In3PAsSb (space group Imm2) by r2SCAN+D3(BJ) → theoretical smallest direct gap 0.159 eV
Cd2HgZnS4 (space group P3m1), biaxial ε_∥ = -0.8%, (0001) plane by HSE06@PBE → theoretical smallest direct gap 1.567 eV